DFT results

We ran finite-field PBEsol on those unreacted O-H bonds that were held in place (5 per cell) around the step O-MoCl4* + N2H4 → O-MoCl3(NHNH2)* + HCl (earlier: MoCl5 binds at O-H and loses Cl as HCl) on α-cristobalite SiO2(101) surface with 4.9 single silanol groups per nm² (1.6 nm² cell) (remark: not checked against measurements; each bond is taken as a local mode) and found that its total infrared stretching intensity before the reaction step, polarised perpendicular to the surface is 46 km/mol.

We ran finite-field PBEsol on those unreacted Ge-H bonds that were held in place (1 per cell) around the step O-H* + HfCl4 → O-HfCl3* + HCl on Ge(100)-(2×1) with 0.5 ML OH and 0.5 ML H (one of each on every dimer, OH all on one side of the row) (1.3 nm² cell) (remark: not checked against measurements; each bond is taken as a local mode) and found that its total infrared stretching intensity before the reaction step, polarised perpendicular to the surface is 19 km/mol.

We ran finite-field PBEsol on those unreacted N-H bonds that were held in place (11 per cell) around the step N-H* + Hf(NEtMe)4 → N-Hf(NEtMe)3* + HNEtMe on AlN(10-10) surface with each top-layer Al capped by one NH2 and each top-layer N by one H (0.9 nm² cell) (remark: not checked against measurements; the product may have lower forms; each bond is taken as a local mode) and found that its integrated molar absorption coefficient summed over their IR stretching bands (after the step, field normal to the surface) is 122 km/mol.

When those unreacted Si-H bonds that were held in place (7 per cell) around the step Si-H* + MoO2Cl2 → Si-MoO2Cl* + HCl on 4H-SiC(0001), with one H on each top Si atom (1.0 nm² cell) is calculated with finite-field PBEsol (remark: not checked against measurements; the product may have lower forms; each bond is taken as a local mode), the integrated molar absorption coefficient summed over their IR stretching bands (after the step, field normal to the surface) is 58 km/mol.

We ran finite-field PBEsol on those unreacted Si-H bonds that were held in place (5 per cell) around the step SiHCl3(g) → SiHCl2* + Cl* (at two neighbouring top atoms (bare Si and bare Si)) on otherwise H-covered Si(111) (1.2 nm² cell) (remark: not checked against measurements; each bond is taken as a local mode) and found that its total infrared stretching intensity before the reaction step, polarised perpendicular to the surface is 53 km/mol.

When those unreacted O-H bonds that were held in place (2 per cell) around the step O-H* + MoO2Cl2 → O-MoO2Cl* + HCl on hydroxylated m-ZrO2(-111) (4.5 μ-OH per nm²) (1.3 nm² cell) is calculated with finite-field PBEsol (remark: not checked against measurements; the product may have lower forms; each bond is taken as a local mode), the integrated molar absorption coefficient summed over their IR stretching bands (after the step, field normal to the surface) is 6 km/mol.

We ran finite-field PBEsol on those unreacted O-H bonds that were held in place (19 per cell) around the step O-H* + SiH3(NSi2H6) → O-SiH3* + disilazane on surface-hydroxylated α-Al2O3(0001) with bridge-bonded OH at an areal density of 15.3 nm⁻² (1.4 nm² cell) (remark: not checked against measurements; each bond is taken as a local mode) and found that its total infrared stretching intensity before the reaction step, polarised perpendicular to the surface is 107 km/mol.